First-principles data

r²SCAN gives CoMgSi (P4/nmm) a reflectivity for light of wavelength 450 nm of 38 %, a reflectivity for light of wavelength 550 nm of 43 %, a reflectivity for light of wavelength 633 nm of 54 % and a reflectivity for light of wavelength 650 nm of 55 %. r²SCAN gives Sr2ScPt4Ge3 (P-4m2) a wavelength of the dip in reflectivity of 480 nm and a minimum reflectance of the dip of 39 %. r²SCAN+U gives MoTaBa<sub>2</sub>O<sub>6</sub> (Fm-3m) an electron DOS effective mass of 1.5 m_e, an effective density of states at the conduction band edge at 300 K of 4.5e+19 per cm³, a separation between the lowest conduction band and the next one of the same spin of 0.74 eV, a hole effective mass of 1.7 m_e, a hole density-of-states effective mass of 3.1 m_e and an effective density of states at the valence band edge at 300 K of 1.4e+20 per cm³. r²SCAN gives CoTaP<sub>2</sub> (Pnma) a ρλ figure of merit along the worst transport axis of 31.9 ×10⁻¹⁶ Ω m². r²SCAN+U predicts that VMn<sub>2</sub>SbO<sub>6</sub> (P2<sub>1</sub>/c) has a rigidity modulus of 83.8 GPa, a Young's modulus of 219 GPa, a Poisson coefficient of 0.31, a crystallographic density D<sub>x</sub> of 5.80 g/cm3, a B of 186 GPa and a universal anisotropy index (5G_V/G<sub>R</sub> + K<sub>V</sub>/K<sub>R</sub> − 6) of 0.06. r²SCAN predicts that WRb<sub>2</sub>O<sub>2</sub>F<sub>4</sub> (C2/m) has a cohesive energy with SOC of 4.78 eV atom⁻¹. r²SCAN predicts that InZn<sub>5</sub>Sc<sub>6</sub> (Immm) has an interband imaginary permittivity ε″ at 0.5 eV of 19, an interband imaginary permittivity ε″ at 0.75 eV of 5.5, an interband imaginary permittivity ε″ at 1 eV of 7.9, an interband imaginary permittivity ε″ at 1.25 eV of 20, an interband imaginary permittivity ε″ at 1.5 eV of 25 and an interband imaginary permittivity ε″ at 2 eV of 19. r²SCAN predicts that Sc3Cu4Ge4 (Immm) has an average partial charge on scandium by Bader partitioning of 1.57 e, an average partial charge on copper by Bader partitioning of -0.26 e and an average partial charge on germanium by Bader partitioning of -0.92 e. r²SCAN+U gives K2NiP2O6 (R-3m) an O 2p PDOS per atom integrated over occupied states of 5.1 and a barycentre of the filled part of the O 2p band referenced to the valence band edge E<sub>v</sub> of -3.14 eV. r²SCAN+SOC predicts that Ba<sub>4</sub>AsSe<sub>2</sub>I (P2/m) has a r²SCAN bandgap including SOC of 0.55 eV. r²SCAN+rVV10 predicts that C6H16I2N2Pt (C2/c) has an electron DOS effective mass of 2.1 m_e, an effective density of states at the conduction band edge at 300 K of 7.8e+19 per cm³, an energy separation between the two lowest conduction bands of 0.33 eV, a hole effective mass of 6.8 m_e, a hole density-of-states effective mass of 7.4 m_e and an effective density of states at the valence band edge at 300 K of 5.1e+20 per cm³. r²SCAN gives Ni<sub>2</sub>FeMo (I4/mmm) a bulk elastic modulus of 215 GPa. r²SCAN gives PtRh<sub>2</sub> (P-3m1) a ρλ figure of merit along the worst transport axis of 4.49 ×10⁻¹⁶ Ω m². r²SCAN+rVV10 gives Au2AsTe (Cm) a V<sub>zz</sub>(As) of 13.1 ×10²¹ V/m², a (V<sub>xx</sub> − V<sub>yy</sub>)/V<sub>zz</sub> at the As site of 0.13, an As quadrupolar coupling constant C<sub>Q</sub> (absolute value) of 98.6 MHz, a highest ν<sub>NQR</sub>(As) of 49.4 MHz, a V<sub>zz</sub>(Te) of 21.9 ×10²¹ V/m² and a (V<sub>xx</sub> − V<sub>yy</sub>)/V<sub>zz</sub> at the Te site of 0.77. r²SCAN+rVV10 predicts that CaSb4Te7 (P-3m1) has a VB1–VB2 splitting of 0.19 eV. r²SCAN shifted to the HSE06 gap gives Tl2Au4S3 (Pmmn) a refractive index n (λ → ∞) of 3.10, an electronic dielectric constant of 9.62, an optical constant n at 589 nm of 3.78, a zero-frequency electronic birefringence Δn(0) of 0.180, a Δn(589 nm) of 0.408 and a direct absorption edge (α = 1 μm⁻¹) of 1.93 eV.